We ran r2SCAN on Ag_i in ordered Hg0.2Cd0.8Te in No. 160 (remark: may include the filling of a band) and found that its binding energy of a single interstitial Ag atom is -1.27 eV.
We ran r2SCAN+U+rVV10 on the (11-1) surface of Cr5(PO4)4 in P-1 and found that its ionization energy is 5.08 eV.
We ran r2SCAN+D4 on stibioclaudetite (SbAsO3) and found that its incompressibility is 22 GPa.
We ran r2SCAN on Ba2SrPd (120) in No. 62 and found that its work function Φ is 2.34 eV.
We ran r2SCAN on columbite MnNb2O6 (111) (remark: perhaps lowered by a distortion) and found that its surface energy per unit area is 0.96 J m⁻².
When YGe3 in No. 63 is calculated with r2SCAN, the elongation ratio of the Wulff shape is 1.05, the particle flatness (Wulff model) is 1.09, the percentage area of the main crystallographic form in the equilibrium habit is 26 %, the average surface energy of the equilibrium crystal shape is 0.93 J m⁻², the E_form (5 nm NP) is -0.324 eV/atom and the sphericity of the equilibrium crystal shape is 0.96.
We ran r2SCAN on PbZrO3 (001) in No. 55 (remark: from the mean of two faces 0.5 eV apart) and found that its χ (semilocal DFT) is 1.69 eV and its ionization potential (semilocal DFT) is 5.03 eV.
We ran r2SCAN+rVV10 on Cu2GeTeS2 (011) in No. 44 and found that its surface energy per unit area is 0.53 J m⁻².